## Ba2LaTaO6 (space group P2_1/c, no. 14), p-type conduction
HSE06 + spin-orbit coupling results
maximum PF/τ at room temperature: 20 ×10¹⁰ W/(m K² s)
maximum PF/τ at 600 K: 29 ×10¹⁰ W/(m K² s)
maximum PF/τ at 900 K: 35 ×10¹⁰ W/(m K² s)

## 3R-molybdenum ditelluride, p-type conduction
r²SCAN + spin-orbit coupling results
remark: The undoped crystal's own electrons and holes change the coefficient by 10 μV/K or more up to 10¹⁹ per cm³ at 900 K, and the second set's often at heavier doping and lower temperature too. Those values hang on the gap, and on giving electrons and holes the same relaxation time. r2SCAN usually makes a gap too narrow. HSE06 gives these bands a gap of 1.18 eV
maximum PF/τ at room temperature: 12 ×10¹⁰ W/(m K² s)
maximum PF/τ at 600 K: 33 ×10¹⁰ W/(m K² s)
maximum PF/τ at 900 K: 53 ×10¹⁰ W/(m K² s)

## GaTe (space group R-3m), electrons
r²SCAN + spin-orbit coupling results
remark: The undoped crystal's own electrons and holes change the coefficient by 10 μV/K or more up to 10¹⁸ per cm³ at 600 K and up to 10¹⁹ at 900 K, and the second set's often at heavier doping and lower temperature too. Those values hang on the gap, and on giving electrons and holes the same relaxation time. r2SCAN usually makes a gap too narrow. HSE06 gives these bands a gap of 0.70 eV
maximum PF/τ at room temperature: 7.1 ×10¹⁰ W/(m K² s)
maximum PF/τ at 600 K: 19 ×10¹⁰ W/(m K² s)
maximum PF/τ at 900 K: 34 ×10¹⁰ W/(m K² s)

## Cs2CO3 (cesium carbonate) (space group Pnma, no. 62), p-type conduction
r²SCAN + spin-orbit coupling results
remark: The holes are so heavy that they may hop rather than move in bands, which the calculation assumes
maximum PF/τ at room temperature: 5.4 ×10¹⁰ W/(m K² s)
maximum PF/τ at 600 K: 4.2 ×10¹⁰ W/(m K² s)
maximum PF/τ at 900 K: 3.1 ×10¹⁰ W/(m K² s)